Within HSE06 ΔSCF on r2SCAN+rVV10 geometries, a surface Hf atom (bonded to 6 O, and to F of the adsorbate; 2.4 Å below the adsorbate-free surface's top heavy atom) beside reacted HF (split into F (on Hf) and H (on O)) on hydroxylated monoclinic HfO2(-111), with 2.3 terminal OH, 2.3 bridging OH and 2.3 H2O per nm² (coverage 0.76 per nm²) (remark: its lab check passed, but had no case like this; its calibration, in a metal, may not carry over; other products may be lower; less sure for a transition metal in a compound) is found to have an E_B(Hf 4f7/2) (adsorbate-free surface E_vac = 0, calibrated to one experimental line) of 21.05 eV.